Task: estimate the HSE06 result for Ga6N2P3Sb (space group Pm) (remark: doubtful: it includes the strain energy of another functional's geometry).
Answer: E_f -0.22 eV per atom

Task: estimate the LDA result for FeCo2PtN (space group P4/mmm).
Answer: E_f -0.21 eV per atom

Task: estimate the r2SCAN result for TiNi4Au (space group F-43m).
Answer: E_f -0.31 eV per atom

Q: What does OFR2 give for CrTa2NbN4 (space group R3m) (remark: doubtful: it includes the strain energy of another functional's geometry)?
A: The E_f is -0.99 eV per atom.

Q: What does rev-vdW-DF2 give for AlB3N3P (space group Imm2)?
A: The E_f is -0.60 eV per atom.

Task: estimate the MACE-MPA-0 (machine-learned potential) result for BaMgAg2Au3 (space group C2).
Answer: E_f -0.44 eV per atom

Q: What does SCAN+rVV10 give for YScPt2 (space group P4/mmm)?
A: The E_f is -1.44 eV per atom.

Q: What does HSE06 give for Bi5SiS4 (space group I4/m)?
A: The E_f is 0.02 eV per atom.

Q: What does PBEsol give for Ag2ZnIn2S5 (space group Cm)?
A: The E_f is -0.50 eV per atom.

Task: estimate the RPA@PBEsol result for Fe2InSi (space group P4/mmm) (remark: doubtful: it includes the strain energy of another functional's geometry).
Answer: E_f 0.02 eV per atom

Q: What does mBEEF give for Cs2MoBr5I (space group I4mm) (remark: doubtful: it includes the strain energy of another functional's geometry)?
A: The E_f is -1.36 eV per atom.

Task: estimate the r2SCAN result for Hf3GaC (space group Cmcm).
Answer: E_f -0.80 eV per atom